Calculations on the reaction Hf(OiPr)4 → Hf(OiPr)3* + OiPr* (Hf(OiPr)4 = tetraisopropoxohafnium) on amorphous HfO2 surface with an OH density of 6.7 nm⁻² (2.39 nm² cell, gas at 10 Pa) with transition-state theory on r²SCAN+rVV10 (remark: this method missed its lab check on sticking probabilities; one patch of a glass that a learned potential made; other bonds change too; the product can fall back, so it assumes a further step that takes 1 s; the saddle may be that of another motion; with estimated vibrations) yield a log10 of net reaction events per site per second at 150 °C, disregarding competing reactions of -7.6, a log10 of net reaction events per site per second at 250 °C, disregarding competing reactions of -6.2, a log10 of net reaction events per site per second at 350 °C, disregarding competing reactions of -5.3 and a log10 of net reaction events per site per second at 450 °C, disregarding competing reactions of -4.6.